{"compound": "YbCoNiSi2", "space_group": "F222", "method": "hybrid DFT (HSE06)", "theoretical energy gap [eV]": 0.00}